NaLiS in P2₁3, No. 198
functional: r²SCAN
V/N: 20.4 A^3/atom